Simulation summary

With r2SCAN meta-GGA, we obtain for Ti on Si's site next to interstitial H in beta-Si3N4 (space group P63/m) (net spin 1 μB at charge -2 and 0 μB at charge -3, in a metastable form at charge -2) (remark: the pair isn't bound at some charges) a mass-weighted displacement ΔQ between charge states -2 and -3 of 2.16 amu^½ Å and a largest shift in atomic position between the relaxed -2 and -3 charge states of 0.21 Å.

Calculations on Ir on Ga's site in InGaZnO4 (space group P2/m) (Ga and Zn ordered in rows, charge 0, spin 1, about Cs symmetry, nucleus: Ga with 5 O at 1.91 to 2.04 Å, 3.12 Å from the atom with the most spin) with HSE06 hybrid DFT (remark: the isotropic part lacks core polarization) yield a ⁶⁹Ga A-tensor eigenvalue of least magnitude of -13.7 MHz, an intermediate-magnitude principal value of the ⁶⁹Ga hyperfine tensor of -14.8 MHz and a largest-magnitude principal value of the ⁶⁹Ga hyperfine tensor of -14.9 MHz.

With HSE06 hybrid DFT, we obtain for Mg on Al's site next to Si on Al's site in theta-Al2O3 (space group C2/m) (charge +1, spin 1/2, on the Al site with 4 O at a mean 1.77 Å and the Al site with 6 O at a mean 1.93 Å, about C1 symmetry, nucleus: Al with 4 O at 1.73 to 1.83 Å, 1.83 Å from the atom with the most spin) (remark: HSE06, which gave the structure, may spread the hole too far; the isotropic part lacks core polarization) a ²⁷Al isotropic hyperfine coupling constant of -22.8 MHz and a b(²⁷Al) = (A_∥ − A_iso)/2 of 1.25 MHz.

With optB86b-vdW, we obtain for a heterobilayer of PtSSe over GaS, AbbA CbA stacked, with the PtSSe layer's S, Pt and Se planes in that order going up (bottom-up stacking notation, uppercase anions, strained into a commensurate 1×1 cell) (remark: not checked against measurements) an E_VBM − E_vac (top side) of -5.346 eV and a conduction-band minimum (CBM) measured from the upper-surface vacuum level of -4.211 eV.

Calculations on an O atom (of a hydroxyl; neighbours Ga at 1.89 Å (which has 4 O), Zn at 2.01 Å (4 O), Zn at 2.25 Å (4 O); H at 1.011 Å; 1.01 Å from the defect) at interstitial H (charge +1; as a hydroxyl; nearest metals Ga at 2.3 Å, Zn at 2.4 Å, Zn at 2.5 Å, Ga at 2.7 Å and Ga at 2.8 Å) in amorphous Ga-Zn oxide (Ga:Zn = 1:1) (1 eV broadening, energy scale calibrated to ZnO's measured peak) with r²SCAN with half a core hole (remark: not checked against measurements; a learned potential made the glass) yield an absorption cross-section at the only O K-edge peak of 1.68 Mb.

Calculations on a short-circuited capacitor of tetragonal P4mm PbZr0.5Ti0.5O3(001) with VN(001) electrodes (17 cation planes thick, ending in PbO, ordered alloy, rock-salt VN strained to fit the film, abrupt single-domain model) with r²SCAN+rVV10 (remark: not checked against measurements; carriers spilled into the film in r2SCAN+rVV10, so barriers and fields reflect a pinned band edge, not the interface) yield an electric field in the film perpendicular to the interfaces (positive in the polarisation direction) of 2.2 MV/cm.

Calculations on the reaction MoO2(acac)2* → MoO(acac)2* + O* on Mo(111) (acac: acetylacetonate) with RPBE//rev-vdW-DF2 (remark: only an estimate, as no saddle converged) yield a barrier height from the adsorbed reactant to the transition state of 0.51 eV and a transition-state energy referenced to the vapor-phase reactant of -2.93 eV.

Calculations on the gas-phase protolysis Ti(NH2)2Cl2 + NH3 → Ti(NH2)3Cl + HCl with transition-state theory with Eckart tunneling on ωB97M-V//ωB97X-D3(BJ) (remark: this method missed its lab check on rates) yield a log10 of the ratio of reaction rate to collision rate at 100 °C in the high-pressure limit of -12.4, a log10 of the ratio of reaction rate to collision rate at 200 °C in the high-pressure limit of -10.8, a log10 of the ratio of reaction rate to collision rate at 300 °C in the high-pressure limit of -9.6 and a log10 of the ratio of reaction rate to collision rate at 400 °C in the high-pressure limit of -8.8.

Calculations on the aqueous reaction SiF3-NHSiF3 + OH⁻ (Si–N scission, SiN_x cluster model) (3 additional explicit H₂O, etchant at 1 mol L⁻¹, alternative pathway (associative) rather than the lowest found) with ωB97M-V/C-PCM//B3LYP-D4 (remark: this method missed its lab check; ωB97M-V's Si-N barriers are far below those from measured etch rates) yield a largest free energy barrier at 25 °C measured from the reactants or any preceding minimum of 84.6 kJ/mol.

With HISS, we obtain for an O vacancy near the interface of SiO2 on Si(001) (model 3) (5.7 Å into the amorphous SiO2 from interface 1, total charge 0, reaction: Si-Si + H2O → Si-OH + H-Si) (remark: one path at one site in one model; not checked against measurements) an energy change from the isolated neutral site and gaseous H2O to the initial state of -0.23 eV, an energy of the transition state with respect to the neutral site plus free H2O of 0.89 eV and an energy change from the isolated neutral site and gaseous H2O to the final state of -2.50 eV.

Calculations on V_Si near the SiO2/4H-SiC(11-20) interface (3.8 Å inside the 4H-SiC as measured from interface 1, site with 4 bonds to C) with HSE06 hybrid DFT (remark: one site in one model; this method missed its lab check) yield a C-13 A_iso for the atom with the most unpaired spin in the -1 charge state of 45.3 MHz.

With HSE06 ΔSCF on r²SCAN+rVV10 geometries, we obtain for a C atom (bonded to 2 F and C, and to O of the surface) of intact adsorbed hexafluorobutadiene on hydroxylated (-111) surface of monoclinic ZrO2 with 4.5 bridging OH groups per nm² (0.75 nm⁻² coverage) (remark: its lab check passed, but had no case like this) a C 1s BE (vs. E_vac of the adsorbate-free surface, one-point calibration to experiment) of 295.87 eV.

With r²SCAN+rVV10//rev-vdW-DF2, we obtain for the reaction (CH3)3CNH2* → CH3C(CH2)(CH3)NH2* + H* on Ir(111) precovered with 1.9 (EtCp) per nm² (1.61 nm² cell) (remark: the same calculation in rev-vdW-DF2 missed its lab check on clean surfaces' barriers; any barrier to entering the layer is left out) a transition-state energy referenced to the vapor-phase reactant of -0.68 eV.

With PBEsol ΔSCF on r²SCAN geometries, we obtain for an Al atom (bonded to 3 O at 1.75 to 1.79 Å and 1 N at 1.76 Å; 2.4 Å into the amorphous Al2O3 from the electrode's outer plane) in a stack of amorphous Al2O3 layer between (001)-oriented TaN electrodes (remark: atoms' shifts narrowly missed their lab check; one small model of the interface; the stack has a lower, rebuilt form; the oxide's binding energies are probably too high) a Fermi-level-referenced Al 2p binding energy (calibrated with one measured line) of 74.92 eV.

Calculations on vanadium (V, which isn't a vacancy) on Sb's site in orthorhombic Sb2Se3 (space group Pnma) (on the 4c site with 5 Se neighbours at a mean 2.84 Å) with DD-RSH-CAM (remark: less sure for a partly filled d or f shell; this method missed its lab check) yield a (0/-1) thermodynamic transition level above the valence band edge of 0.44 eV and a (0/-1) thermodynamic transition level below the conduction band edge of 0.93 eV.

Calculations on Fe on Al's site in InAl3As4 (space group P-43m) (an ordered alloy) with DD-RSH-CAM (remark: this method missed its lab check) yield a q_max (stable charge states) of 0.00 e and a minimum stable charge state of -1 e.